Co₅FeGa₆ (Immm) was studied in r2SCAN, where its plasma energy ħω_p equals 3.21 eV, its r.m.s. Fermi speed equals 3.93 ×10⁵ m/s, its product of resistivity and mean free path equals 20.2 ×10⁻¹⁶ Ω m², its smallest principal plasma frequency equals 2.68 eV, its highest plasma frequency ωp in any direction equals 3.62 eV and its product of resistivity and electron mean free path along the most favourable axis equals 15.8 ×10⁻¹⁶ Ω m².